crystal; symmetry; system; method; remark; surface energy [J/m2]
PtRhMn₂(011) surface; Pmmm, no. 47; -; r²SCAN; -; 2.1
Mn2WN3; Cm; (130) surface; r²SCAN; may be polar; 1.6
monoclinic GeO₂(111) surface; P2₁/c, no. 14; -; r²SCAN; -; 1.4
Mn₃Nb₂Si(202̄3) surface; P6₃/mmc, no. 194; -; r²SCAN; -; 2.5
V₄Nb₂O₉(111) surface; Cc, no. 9; -; r²SCAN; -; 1.6
Si2B11P; Cm; (40-1) surface; r²SCAN; may be polar; 2.9
VCoRuSi; P4/nmm; (101) surface; r²SCAN; -; 2.6
Mn₃TiZrSi(202̄1) surface; P6₃mc, no. 186; -; r²SCAN; -; 2.0